Q: What does DFT-HSE06 give for ordered Ta0.5Nb0.5Si2 [Cm, No. 8]?
A: The theoretical band gap is 0.00 eV.

Q: What does DD-RSH-CAM give for Ce2N2S [P-3m1] (on the lattice of Ce2N2Se)?
A: The theoretical band gap is 2.36 eV.

Q: What does HSE03 give for NaCl-type ZnSe (+3% (001) biaxial strain, out-of-plane dimension fixed)?
A: The theoretical band gap is 0.00 eV.
Experimentally, unstrained ZnSe (zincblende, F-43m) has a band gap of 2.7 eV (298 K).

Q: What does evGW0@r2SCAN give for ordered ZrRhAs0.25P0.75 [P-43m, No. 215]?
A: The theoretical band gap is 1.92 eV.

Task: estimate the DD-RSH-CAM+SOC result for AgTl2AlF6 [Fm-3m].
Answer: theoretical band gap 6.78 eV

Task: estimate the AM05 result for BaCdF4 [Cmc21, No. 36].
Answer: theoretical band gap 3.96 eV

Task: estimate the WC result for Mg3Ir2RhIn3 [P-62m, No. 189].
Answer: theoretical band gap 0.00 eV

Task: estimate the DFT-r2SCAN result for Ca4Co [Pm-3m, No. 221].
Answer: theoretical band gap 0.00 eV

Task: estimate the r2SCANh result for AgSnP [R3m, No. 160].
Answer: theoretical band gap 1.57 eV

Q: What does r2SCAN+SOC give for BaNiSn2 [R-3m, No. 166] (in the BaPdSn2 lattice)?
A: The theoretical band gap is 0.00 eV.

Q: What does DFT-HSE06 give for ordered PbSnS1.5Se0.5 [R-3m, No. 166]?
A: The theoretical band gap is 0.22 eV.

Task: estimate the DFT-r2SCAN result for ordered Mg0.25Cd0.75Te0.5S0.5 [Fmm2, No. 42].
Answer: theoretical band gap 1.32 eV